crystal  symmetry  system  functional  remark  electron effective mass [m₀]  experiment
Sr2TiSnO6  Fm-3m  ε_[110] = +2%, uniaxial  PBE  doubtful  1.93  -
ordered Sc0.5Al0.5N  P3m1  -  r2SCAN  doubtful  1.22  -
lutetium niobate  Cmmm  -  RPBE  -  0.87  -
Sr2HfZrO6  Amm2  -  PBE  -  0.59  -
cubic barium titanate  -  -1.5% equibiaxial strain in (001)  optB88-vdW  -  0.58  BaTiO3 (P4mm): electron mass 6.5 m_e (n-type)
ordered In0.5Ga1.5O3  Cm  -3% biaxial strain parallel to (010), zero out-of-plane strain  r2SCAN  -  0.25  -
Li2AgAl3O6  C2/m  -  PBE  -  0.45  -
CdHg2Se3  Imm2  -  mBJ  -  0.07  -